[DFT-PBEsol] CuAgRuCo (space group Pmm2): lowest optical phonon at the zone centre (negative if imaginary) = 90.55 cm⁻¹
[MACE-MPA-0 (machine-learned potential)] Al4CuAg2 (space group R-3m): lowest optical phonon at the zone centre (negative if imaginary) = 23.06 cm⁻¹
[DFT (r2SCAN)] full-Heusler AlFe2V, +1% biaxial strain in the (001) plane, other dimensions held: lowest optical phonon at the zone centre (negative if imaginary) = 242.9 cm⁻¹
[PET-OMat-S (machine-learned potential)] InGaAs2 (space group P3m1), on the lattice of InGaSb2: lowest optical phonon at the zone centre (negative if imaginary) = 53.46 cm⁻¹
[PET-OMat-S (machine-learned potential)] InMg3Te4 (space group Cmmm): lowest optical phonon at the zone centre (negative if imaginary) = 36.22 cm⁻¹
[PET-MAD-S 1.6 (machine-learned potential)] BiAc2Li4Cs2Sb3 (space group Cm): lowest optical phonon at the zone centre (negative if imaginary) = 39.37 cm⁻¹
[PET-OMat-S (machine-learned potential)] Sc2NiAl4Ge2 (space group I4/mmm): lowest optical phonon at the zone centre (negative if imaginary) = 82.57 cm⁻¹
[DFT-PBEsol] Mo2W3Ta2 (space group R-3m): lowest optical phonon at the zone centre (negative if imaginary) = 139.9 cm⁻¹